Calculated properties

r²SCAN+rVV10 with HSE06 band edges predicts that ZrSiO4(100) (I41/amd) covered by YPO4(100) (I41/amd) has a VBO (YPO4 relative to ZrSiO4) of -0.0446 eV and a CBO (YPO4 relative to ZrSiO4) of 1.34 eV. r²SCAN+rVV10 with HSE06 band edges gives CsS(011) (Immm) covered by MgF2(100) (P42/mnm) a VBO (MgF2 relative to CsS) of -7.73 eV and a CBO (MgF2 relative to CsS) of -0.801 eV.